Calculated properties

Within an independent-particle absorption spectrum (r²SCAN, shifted to HSE06's gap), BaYCuSe3 (barium yttrium copper selenide) (space group Cmcm, #63) (gap: HSE06, wavelength: 589, thickness: 500) is found to have a theoretical blueshift of the optical absorption onset from the electronic band gap of 0.70 eV, a polarization anisotropy of the absorption onset of 0.42 eV, an α(589 nm) of 0.00 per μm, a photovoltaic efficiency limit for an absorber thickness of 500 nm of 9.0 %, a n at 589 nm of 2.73 and a refractive-index anisotropy at 589 nm of 0.092.